We ran derived from HSE06, and from the study of doping limits (r2SCAN+rVV10, against HSE06's band edges) on Tb7Cu3Te12 [P1] and found that its energy difference between the n-type and p-type doping limits is 0.32 eV.
We ran r²SCAN on NiRe2O6 [P42/mnm] and found that its K_0 is 260 GPa.
When Ga2Al8As5P5 [C2] is calculated with HSE, the total magnetic moment per atom is 0.00 μB per atom.
When Ba3Fe2O8 [C2/m] is calculated with r2SCAN+U, the E_form is -2.10 eV/atom.
We ran r²SCAN on Ti2CS2 [P-3m1] and found that its K_0 is 47 GPa.
We ran band alignment (HSE06, as a correction to r2SCAN+rVV10) on the (001) surface of SiAsS [P2/m] and found that its energy difference E_C − E(H⁺/H₂) at pH 7 (HSE06, vacuum scale) is 0.05 eV, its depth of the valence band edge below the water oxidation level at pH 7 with the HSE06 hybrid functional is 0.13 eV and its min(HER margin, OER margin) at pH = 7 (HSE06, most stable surface) is 0.05 eV.
When NiTi11O24 [Immm] is calculated with r2SCAN+U, the static dielectric constant κ is 121.3.
We ran r2SCAN+U on Cu3Ge2Ta2O12 [Pn-3] (remark: the magnetic order is undecided) and found that its maximum magnetic moment on an individual atom is 0.70 μ_B, its saturation magnetization is 0.00 T and its energy change from FM to the most stable non-FM ordering is 0.0 meV per magnetic atom.
When Ca3Y3ScAl6Sn3O24 [R-3c] is calculated with r2SCAN+rVV10, the E_form is -3.24 eV/atom.
When MgTiPt2 [Pmmn] is calculated with r²SCAN, the total magnetic moment per atom is 0.00 μB per atom.
When the (3-2-12) surface of Ti6Ru7Al [R-3] is calculated with r²SCAN, the WF is 4.57 eV.
We ran HSE on MgHg4S5 [I-4m2] and found that its calculated direct band gap is 0.96 eV and its calculated band gap with SOC is 0.93 eV.
When MoSn15Ge32Si16 [P-4] is calculated with r²SCAN, the crystal density is 4.92 g/cm3, the E_hull (compound itself excluded from the hull) is 98 meV per atom, the cohesive energy E_c is 3.88 eV/atom and the electronic density of states at the Fermi level N(E_F) is 0.00 per eV per atom.
We ran r²SCAN on a (10-10)-oriented surface of AlTi4N3 [P6_3/mmc] and found that its surface energy σ is 1.92 J/m^2.
We ran r²SCAN on Cu11ZnGa4 [Pmm2] and found that its average volume per atom is 12.3 Å^3/atom.
We ran r²SCAN on BaTi3N4 [P4/nmm] and found that its shear modulus of elasticity is 68 GPa and its Young's modulus E is 175 GPa.